Calculated properties

According to TASK, a neutral Ga-on-Cr antisite defect (Ga_Cr) in magnesium chromium gallium sulfide (MgCrGaS₄) (Imma) (28-atom cell) has a net magnetic moment of the simulation cell (spin only) of 9 μ_B and a maximum local spin moment of 3.027 μ_B. At the DFT-PBEsol level, vanadium-site Ga (Ga_V) in calcium metavanadate (C2/m) (1 in 6) (remark: doubtful) shows a net magnetic moment of the simulation cell (spin only) of 2 μ_B and a maximum local spin moment of 0.991 μ_B. At the BEEF-vdW level, Rh-site Mn (Mn_Rh) in RhTeBr (P3m1) (1 in 9) shows a net magnetic moment of the simulation cell (spin only) of 4 μ_B and a maximum local spin moment of 3.995 μ_B. At the SOGGA11 level, As substituting for P in Sr2CuP2O8 (C2/m) (1 in 4) (remark: not the ground state) shows a net magnetic moment of the simulation cell (spin only) of 0.000 μ_B and a maximum local spin moment of 0.000 μ_B. At the DFT (LDA) level, the neutral Cl vacancy (V_Cl) in Li₂HOCl (P4mm) (40-atom cell) shows a net magnetic moment of the simulation cell (spin only) of 1.002 μ_B and a maximum local spin moment of 0.014 μ_B. At the DFT-PBEsol level, the neutral K vacancy (V_K) (10-fold site) in K₃OBr (P4/mbm) (30-atom cell) shows a net magnetic moment of the simulation cell (spin only) of 1 μ_B and a maximum local spin moment of 0.237 μ_B. According to B1WC, Te-site Sb (Sb_Te) (site 2 of 4) in Hg₂ZnSTe₂ (Cm) (1 in 12) has a net magnetic moment of the simulation cell (spin only) of 1 μ_B and a maximum local spin moment of 0.212 μ_B. At the DFT-r2SCAN level, the neutral S vacancy (V_S) (site 3 of 4) in thallium chromium sulfide (TlCr₅S₈) (C2/m) (28-atom cell) (remark: not the ground state) shows a net magnetic moment of the simulation cell (spin only) of 32 μ_B and a maximum local spin moment of 3.272 μ_B. According to SOGGA, the neutral Te vacancy (V_Te) (site 6 of 7) in W₂Mo₂STe₇ (P3m1) (36-atom cell) has a net magnetic moment of the simulation cell (spin only) of 1.98 μ_B and a maximum local spin moment of 0.575 μ_B. At the DFT-PBEsol level, the neutral Y vacancy (V_Y) (18-fold site) in Y-Co-Ga compound YCo₃Ga₂ (P6/mmm) (36-atom cell) (remark: doubtful) shows a net magnetic moment of the simulation cell (spin only) of 5.917 μ_B. At the DFT-r2SCAN level, N-site S (S_N) (site 1 of 3) in Ti₄CrC₂N₃ (R3m) (1 in 12) (remark: doubtful) shows a net magnetic moment of the simulation cell (spin only) of 8.862 μ_B. According to SOGGA, Bi substituting for S (site 2 of 3) in Pb6S5Te (P-3m1) (1 in 15) (remark: doubtful: the moment doesn't fit the electron count, so bands are partly filled on this k-mesh) has a net magnetic moment of the simulation cell (spin only) of 0.607 μ_B and a maximum local spin moment of 0.107 μ_B. At the DFT-PBEsol level, Ge-site Mn (Mn_Ge) (site 3 of 3) in triclinic CaGe₂O₅ (1 in 8) shows a net magnetic moment of the simulation cell (spin only) of 3 μ_B and a maximum local spin moment of 2.274 μ_B. According to MS1, the neutral Li vacancy (V_Li) (site 2 of 2) in lithium aluminum gallium oxide (Li₃AlGa₂O₆) (C2/m) (36-atom cell) has a net magnetic moment of the simulation cell (spin only) of 1 μ_B and a maximum local spin moment of 0.163 μ_B. According to HISS, a neutral H interstitial in Ba2CuTeO6 (I4/mmm) (30-atom cell) has a net magnetic moment of the simulation cell (spin only) of 2 μ_B and a maximum local spin moment of 0.638 μ_B. At the SCAN+rVV10 level, Ru substituting for Mo in 2H-MoSe2 (P63/mmc) (1 in 8) shows a net magnetic moment of the simulation cell (spin only) of 2.001 μ_B and a maximum local spin moment of 0.681 μ_B.